Within r2SCAN+rVV10, silicon monoselenide [C2] is found to have an exfoliation energy of 13.7 meV/Å², an exfoliation energy of 57 meV/atom, a layer ionisation energy of 4.46 eV and a layer electron affinity of 3.99 eV.

GaO6Y3(010) [Cmc21] (top layer 2 O, then O and 3 Y, from the bulk band edges) was studied in DFT-HSE06, where its electron affinity equals 2.54 eV.

Within DFT-r2SCAN, AgSTl(001) [Pnma] (top layer Ag, then S) is found to have an outer atoms move out from slab middle (Ag) of -1.57 Å.

Within r2SCAN+rVV10, CrPt2S6 [C2/m] is found to have an exfoliation energy of 24.4 meV/Å², an exfoliation energy of 85 meV/atom, an exfoliation energy from a better stacking of 28.9 meV/Å² and a layer states at Fermi level of 0.39 per eV per atom.